Simulation summary

Compound	Functional	Shortest Mo(adsorbate)–Mo(surface) bond length [Å]	Shortest C–Mo bond length between adsorbate and surface [Å]	Shortest H–Mo bond length between adsorbate and surface [Å]	Shortest Cl–Mo bond length between adsorbate and surface [Å]	Shortest O–Mo bond length between adsorbate and surface [Å]	r(Mo–C) within the adsorbate [Å]
adsorbed MoO₂(CH₃)Cl on Mo(321)	rev-vdW-DF2	2.62	2.49	2.04	2.49	1.97	2.19